Calculated properties

Formula & Space group & System & Method & Remark & ²⁹Si isotropic hyperfine coupling constant [MHz] & Axial spin-dipolar term b of the ²⁹Si A-tensor (A∥ = a$_{iso}$ + 2b) [MHz] \\
\hline
diamond cubic elemental silicon & Fd$\bar{3}$m & defect pair of a H interstitial and a C interstitial, charge 0, spin 1/2, about C1 symmetry, nucleus: Si with 4 Si at 2.33 to 2.36 Å, 3.69 Å from the atom with the most spin & hybrid DFT (HSE06) & the isotropic part lacks core polarization & -26.8 & -3.13 \\